a-Ta₂O₅–Bi₂O₃–Nb₂O₅ (50 mol% Ta₂O₅, 26 mol% Bi₂O₃, 24 mol% Nb₂O₅); r2SCAN+rVV10 (remark: a learned potential made the glass); Cahill-Pohl lower limit to the thermal conductivity at 300 K 0.66 W m⁻¹ K⁻¹; κ_min (Cahill-Pohl, high-T limit) 0.70 W m⁻¹ K⁻¹; longitudinal sound speed c_L 3.62 km s⁻¹; shear-wave velocity V_S 2.00 km s⁻¹